Simulation summary

thermal ALD of CoSi2 on Co/Si-terminated CoSi2(110) from Co(Me-amd)2, then Si3H8, doses: 10 Pa for 2 s then 100 Pa for 10 s, with 5 s purges, Me-amd: N,N'-dimethylacetamidinate by a mean-field microkinetic model on rev-vdW-DF2 (worse than guessing on published processes) (remark: this model missed its lab check; the model has no sink for the precursor's carbon, so any that stays limits growth; no growth of CoSi2, with solid C favoured; that may be false, as this functional puts deposition too far uphill; not yet steady) → net GPC (Co, 300 °C) 0.00 atoms/nm², net GPC (Si, 300 °C) 0.0086 atoms/nm²